r2SCAN+rVV10 run on PbCs4O4(101) (P21/c), outermost layer 2 O, subsurface O, from the bulk band edges finished: electron affinity = 1.4 eV